Calculated properties

crystal; space group; system; functional; remark; result
MgZnO2, Pmc2₁ phase, with 12.5% of Mg replaced by Al (2.6 × 10^21 cm^-3); -; atomically ordered alloy, neutral dopants on a regular lattice, r2SCAN cell of the dopant-free crystal, SOC off; LAK on r2SCAN geometries; the same calculation in HSE06 missed its lab check; "Fermi level position above the VBM 4.346 eV; shift of the absorption edge to higher energy 1.518 eV; electron optical effective mass 0.598 m₀; Drude plasma frequency 2.47 eV"
SiC (carborundum); F-43m; interstitial Li at the core of the pure-edge Lomer dislocation with C core atoms, Burgers vector 1/2⟨110⟩, line along ⟨110⟩, glide plane (001), core structure: 5/7 ring, one defect per 12.3 Å of line; HSE06 on r2SCAN geometries; "the same calculation in r2SCAN missed its lab check in Si; the crystal between the cell's cores is strongly sheared"; "Eb to the dislocation (Eb > 0 attractive), EF − E_VBM = 0.34 eV 1.45 eV; Eb to the dislocation (Eb > 0 attractive), EF − E_VBM = 2.18 eV 1.45 eV"
ZrO2:Sc,Mo (6.25 and 3.12 cat%, respectively) in the monoclinic P21/c phase; -; unstressed, disorder represented by a single Zr29Sc2MoO64 quasirandom cell; HSE06 on r2SCAN+rVV10 geometries; not checked against measurements; "HOMO energy relative to the polar Pca2_1 phase, anion-aligned 0.00 eV; CBM relative to the polar Pca21 phase's CBM, anion-aligned -0.12 eV"
monoclinic hafnium(IV) oxide; P21/c; La_Hf–Cu_i, N↑ − N↓ equivalent to 0 μB at q = 0 and 1 μB at q = -1, higher-lying local minimum at q = 0; DFT-r2SCAN; "one charge is never the lowest (negative U); the host also self-traps holes; such values missed their lab check"; FWHM at 0 K of the luminescence from hole capture by a centre of charge -1 0.54 eV
Ga-Zn-O in the amorphous phase (Ga:Zn at. ratio 1:1); -; "Ga atom (bonded to 4 O; 2.36 Å from the defect) at an O vacancy holding two H (charge +2; as one H on metal and a hydroxyl; the missing O was bonded to 2 Ga and 1 Zn; nearest metals Zn at 1.7 Å, Ga at 1.8 Å, Ga at 3.0 Å, Ga at 3.1 Å and Ga at 3.6 Å)"; DFT-r2SCAN; "not checked against measurements; a learned potential made the glass; includes a lasting rearrangement of the glass; without the cell's charged background, about 0.2 eV higher per unit of positive charge; with the core hole its sign may differ"; "ΔEB(Ga 1s, initial state) with respect to the pristine-film Ga average 0.00 eV; ΔEB(Ga 1s, initial state) with respect to the same site in the defect-free cell 0.18 eV"
Ga dangling bond with three N back-bonds plus an added Cl atom near the interface between Si3N4 and the polar faces of Al0.25Ga0.75N; -; 0.6 Å into Al0.25Ga0.75N from its metal-face (0001) plane, which forms interface 1 with Si3N4; DFT-r2SCAN; "one site in one model; the site was built around H, so may be tight; a lower structure may be missing; the passivant also bonds to other atoms; not checked against measurements"; "chlorine binding energy (positive when bound, relative to the free atom) for a charge-conserving reaction at q = 0 3.58 eV; Cl binding energy Eb (free-atom reference, positive if bound, EF at Al0.25Ga0.75N midgap) 2.84 eV"
solid Fe(C5H4SiMe3)2 (C5H4SiMe3 has SMILES C[Si](C)(C)c1cc[cH-]c1); -; molecular crystal in the P21/c structure, primitive cell of 2 formula units; r2SCAN+rVV10//rev-vdW-DF2; "the same calculation in rev-vdW-DF2 missed its lab check on differences between like compounds; melting and decomposition are ignored"; "decimal logarithm of the saturated vapour pressure in Pa at 25 °C -2.0; decimal logarithm of the saturated vapour pressure in Pa at 50 °C -0.5; decimal logarithm of the saturated vapour pressure in Pa at 100 °C 2.0; decimal logarithm of the saturated vapour pressure in Pa at 150 °C 3.8; sublimation temperature T_sub at a vapour pressure of 1 mmHg 377 K"
HfZrO4 (hafnium zirconate); Pc; Al_Zr–Ti_Hf, polar orthorhombic phase, Hf and Zr in alternate (001) planes, charge -2, spin 1/2, about C1 symmetry, nucleus: Zr with 7 O at 2.05 to 2.23 Å, 3.4 Å from the atom with the most spin; DD-PBE0 on HSE06 geometries; "hardly checked against measurements for such a metal; the isotropic part lacks core polarization"; ⁹¹Zr anisotropic hyperfine coupling constant b (A∥ = a + 2b) 0.28 MHz
bixbyite diindium trioxide; -; Ti_In–O_i, charge +2, spin 1/2, on the In site with 6 O at a mean 2.19 Å, about C1 symmetry, nucleus: In with 6 O at 2.08 to 2.29 Å, 3.21 Å from the atom with the most spin; PBEsol on HSE06 geometries; the isotropic part lacks core polarization; "isotropic part of the ¹¹⁵In hyperfine interaction -20.0 MHz; axial component of the ¹¹⁵In hyperfine tensor, (A∥ − a_iso)/2 -0.37 MHz"
a 3-atom Nb cluster on bare TiN(111), ending in Ti; -; lowest flat-lying form; DFT-PBEsol; "includes a change of the slab's own moment; the slab's magnetism may be an artefact"; "smallest Nb-Nb separation within the cluster 2.61 Å; shortest adsorbate–Ti(surface) distance 2.62 Å; total Bader charge of the cluster -1.27 e; total Hirshfeld spin moment of the cluster 0.0 Bohr magnetons; E_adh, frozen free-cluster reference (positive = bound) 11.60 eV"
rutile-type TiO2 with 2 Sc and 1 W substituted on the Ti sublattice per 16-formula-unit cell; -; lowest in energy of the arrangements tried, relaxed to σij = 0, Cm space group; r2SCAN+rVV10; "not checked against measurements; the rutile cell can't hold a distortion that may lower it"; theoretical bandgap energy 2.2 eV
substitutional Si on the Ta site in amorphous Ta40W35Si25; -; averaged over the different sites; DFT-r2SCAN; "not checked against measurements; a learned potential made the glass; only 2 sites gave a value"; site-substitution energy against elemental bulk Si and Ta 0.95 eV
sapphire (aluminum(III) oxide); -; Ga_Al–Y_Al, charge -1, spin 1/2, about C1 symmetry, nucleus: Y with 6 O at 2.03 to 2.34 Å, part of the defect, 2.75 Å from the atom with the most spin; PBEsol on HSE06 geometries; "this charge is never the stable one; the isotropic part lacks core polarization"; "⁸⁹Y isotropic hyperfine coupling constant -17.9 MHz; axial component b of the ⁸⁹Y hyperfine tensor (where A∥ = a + 2b) -1.69 MHz"
the reaction cyclo[CH(SiI)CHCHCHCH]* → cyclo[CH(Si)CHCHCHCH]* + I* on Si/Ti-terminated C54-TiSi2(131) (axes a < b < c); -; -; rev-vdW-DF2; this method missed its lab check; intrinsic activation energy of the surface step, from the adsorbed reactant 0.33 eV
amorphous In-Ga-Zn-O (In:Ga:Zn = 4:1:1); -; "O atom (neighbours Zn at 1.96 Å (which has 4 O), In at 2.11 Å (5 O), In at 2.15 Å (4 O), In at 2.40 Å (5 O); 2.64 Å from the defect) at an O vacancy holding two H (charge 0; as two H on metals; the missing O was bonded to 3 In and 1 Zn; nearest metals In at 2.2 Å, Zn at 2.2 Å, In at 2.3 Å, In at 2.5 Å and Ga at 3.2 Å)"; LAK ΔSCF on r2SCAN geometries; "not checked against measurements; a learned potential made the glass"; O 1s core-level binding energy shift relative to the O average in the defect-free film 0.08 eV
CH3CH2O adsorbed on Ru(0001) precovered with 1.3 dmpd per nm²; -; 1.59 nm² cell, dmpd: 2,4-dimethylpentadienyl; rev-vdW-DF2; "this method missed its lab check on clean surfaces; the clean surface's cell may differ in width"; adsorption energy penalty vs. the clean surface (positive = weaker binding) 0.18 eV
hydroxylated (101) face of α-cristobalite SiO2 with 4.9 OH nm⁻² present as single silanols; -; "band of the Ru-O stretch of OH bonded to Ru (mixed with the Ru-O stretch of O bonded to Ru and Si; one mode per cell) at the reacting site after the step O-Ru(C5H5)* + H2O + H2O → O-Ru(OH)* + CpH + H2O (earlier: RuCp2 binds at O-H and loses Cp as CpH), lateral cell size 1.6 nm²"; r2SCAN+rVV10; "such values missed their lab check in r2SCAN+rVV10; the product may have lower forms; less sure, as it couples to atoms that were held"; "ω_harm 620 cm^-1; harmonic frequency ω of the deuterated analog (D for H) 617 cm^-1"
InGaAs2; -; In PKA, CuAu-ordered zinc blende, PKA bonded to 4 As, 144-atom supercell, 0 K, recoil along [-0.52 -0.3 1], 24° from the nearest bond direction, impact parameter 1.1 Å to the As atom 2.4 Å ahead, single trajectory at E_PKA = 17.2 eV; r2SCAN molecular dynamics; -; "recoil atom displacement after 73.37 fs 2.40 Å; recoil atom displacement after 115.82 fs 3.09 Å; recoil atom displacement after 167.99 fs 3.36 Å; recoil atom displacement after 250.49 fs 3.20 Å; recoil atom displacement after 377.99 fs 2.24 Å; recoil atom displacement after 557.99 fs 0.69 Å"
a-InGaZnO4 surface at a coverage of 6.9 OH/nm²; -; "band of the symmetric In-O stretch of OH bonded to In and Zr (mixed with the Zr-O stretch of OH bonded to In and Zr; antisymmetric Zn-O stretch of O bonded to two Zn and Zr; one mode per cell) at the reacting site after the step O-ZrCl3* + H2O → O-ZrCl2(OH)* + HCl (earlier: ZrCl4 binds at O-H and loses Cl as HCl), lateral cell size 1.2 nm²"; rev-vdW-DF2; "not checked against measurements; one small patch, and a learned potential made the glass; other bonds also changed, which the equation doesn't show; the product may have lower forms; less sure, as it couples to atoms that were held"; infrared band strength per cell for out-of-plane polarisation 1.8 km/mol
SiH2I adsorbed on the Ni/Si-terminated (111) surface of NiSi precovered with 1.9 dmap per nm²; -; 1.54 nm² cell, dmap: 1-dimethylamino-2-propoxide; r2SCAN+rVV10//rev-vdW-DF2; "the same calculation in rev-vdW-DF2 missed its lab check on clean surfaces; the layer has a lower arrangement that the search missed"; formation energy referenced to gas-phase SiH4, HI and H2 -1.93 eV
vacant Si site near the interface of an amorphous SiO2 overlayer on amorphous InGaZnO4; -; at a depth of 1.8 Å in amorphous SiO2 from interface 1; DFT-HSE06; "one site in one model; a metastable level; the defect moves or rebonds away from this site; includes a wider rearrangement of the stack; an unsure charge correction; this method missed its lab check"; -3/-4 CTL referenced to the VBM of amorphous InGaZnO4 1.24 eV
Si(100)-(2×1)-H phase with all dimers doubly occupied as H–Si–Si–H; -; "band of the rock of CH3 bonded to C (mixed with the C-C stretch of CH3 bonded to C; rock of CH2 bonded to C and N; the higher in wavenumber of 2 such; 7 modes per cell) at the reacting site after the step Si-H* + Hf(NEt2)4 → Si-Hf(NEt2)3* + HNEt2, lateral cell size 1.2 nm²"; DFT-PBEsol; "not checked against measurements; the product may have lower forms; rough, from few k-points"; IR band intensity per simulation cell (sum over both field directions parallel to the surface) 48 km/mol
In-Ga-O in the amorphous phase (In:Ga at. ratio 3:1); -; "In atom (neighbours O at 2.05, 2.13, 2.21 and 2.33 Å; H at 1.79 Å; nearest metal In at 3.14 Å; 1.79 Å from the defect) at interstitial H (charge -1; as H on metal; nearest metals In at 1.8 Å, Ga at 2.1 Å, In at 2.7 Å, In at 2.9 Å and In at 3.3 Å)"; LAK on r2SCAN geometries; "such values missed their lab check, which had only other elements; a learned potential made the glass; usually not the lowest form at this charge; the sign means little, as η is near 1"; "¹¹⁵In C_Q 371 MHz; EFG asymmetry parameter η 0.96"
aqueous cleavage of the Sn-O bond of Sn(OH)3-OGa(OH)2(H2O) (a cluster model of an oxide of In, Ga, Zn or Sn, such as IGZO or ITO) by H2O2 (keeping its O-O bond); -; microsolvated by 3 extra waters, 1 mol/L etchant, metal binds the entering ligand first; PBE0-D3(BJ)/SMD//B3LYP-D4; "this method missed its lab check; includes the metal's uptake of water; the metal may hold too few waters; forms with a further bridge, which can be much lower, were left out"; ΔGPC relative to isolated reactants (T = 25 °C) -29.5 kJ mol⁻¹
orthorhombic lead(II) zirconate; -; Re_Pb center, Wyckoff position 4h, coordinated by 8 O at 2.73 Å on average; DFT-r2SCAN; -; "Bader charge on Re for defect charge state q = -2 0.63 e; Bader charge on Re for defect charge state q = -3 0.37 e"
zircon (ZrSiO4); -; F_O–V_Si, lowest-energy structure taken separately for each charge; DD-r2SCAN; "the supercell may bias an open shell's anisotropy; not checked against measurements"; "dE_f/dε for biaxial strain in the (001) plane, tension positive, q = 0 -66 meV/%; dE_f/dε for uniaxial stress ∥ [100] (ε > 0 in tension, q = 0, min. over orientations) -71 meV/%; strain derivative of the defect formation energy for uniaxial stress along [100] (tensile strain positive), charge state 0, maximum over defect orientations 8 meV/%"
amorphous Al2O3 with an amorphous ZrO2 overlayer; -; "Al atom (bonded to 4 O at 1.75 to 1.77 Å; 2.2 Å from the defect's centre; 3.2 Å into the amorphous Al2O3 from the interface) at an O vacancy (charge +2; 1.1 Å into the amorphous Al2O3 from the interface) in a stack"; HSE06 ΔSCF; "atoms' shifts narrowly missed their lab check; one small model of the interface; the frozen core made Al's shifts 12% off in test molecules"; defect-induced shift in the Al 2p binding energy of the same atom 0.91 eV
HfN (hafnium(III) nitride); Fm-3m; Y_Hf center; DFT-r2SCAN; not checked against measurements; heat of solution of yttrium (references: bulk Y and bulk Hf) -0.13 eV
SiO2 on (11-20) 4H-SiC; -; "Si atom (bonded to 3 O at 1.61 to 1.67 Å and 1 Si at 2.37 Å; 1.1 Å from the defect's centre; 2.1 Å into the amorphous SiO2 from the interface) at an O vacancy (charge -2; 2.0 Å into the amorphous SiO2 from the interface) in a stack"; r2SCAN ΔSCF on HSE06 geometries; "atoms' shifts narrowly missed their lab check; one small model of the interface; its carriers may lie in a trap of the stack's own; the defect has rebonded away from its first site; the frozen core made Si's shifts 12% too large in test molecules; includes this model's interface dipole; not converged with the cell's size"; ΔBE(Si 2p) vs. the interior average of defect-free 4H-SiC -0.68 eV
tetragonal rutile SnO2; -; Re on Sn's site, net spin 2 μB at charge +1 and 3 μB at charge 0; HSE06 + one-dimensional multiphonon theory; "from an extrapolated curve; such values missed their lab check badly, and real capture can be far faster"; "hole-capture cross section of the 0 charge state at room temperature, direct multiphonon process 4.3e-23 cm²; hole-capture cross section of the 0 charge state at 150 K, direct multiphonon process 1.6e-23 cm²; hole-capture cross section of the 0 charge state at 450 K, direct multiphonon process 2.2e-22 cm²; direct multiphonon hole capture coefficient at room temperature for the defect in charge state 0 4.2e-16 cm³/s; activation energy of the hole capture cross section near 300 K for charge state 0 0.08 eV"
Mg3CdTe4; P-43m; P on Cd's site, an ordered alloy; DFT-HSE06; "spin-orbit coupling matters here, and is left out; the host's gap may be too narrow"; "(-1/-2) double acceptor level above the valence band 2.15 eV; (-1/-2) double acceptor level below the conduction band 0.61 eV"
amorphous Ga-Zn oxide (Ga:Zn = 1:2); -; "Zn atom (neighbours O at 1.89, 1.90 and 1.95 Å; nearest metal Zn at 2.83 Å; 2.84 Å from the defect) at an O vacancy (charge +2; the missing O was bonded to 4 Zn; nearest metals Zn at 2.2 Å, Zn at 2.6 Å, Zn at 2.8 Å, Ga at 3.1 Å and Zn at 3.3 Å)"; LAK on r2SCAN geometries; "such values missed their lab check; a learned potential made the glass; includes a lasting rearrangement of the glass"; "⁶⁷Zn quadrupole coupling constant (C_Q) 45.7 MHz; EFG asymmetry parameter η 0.20"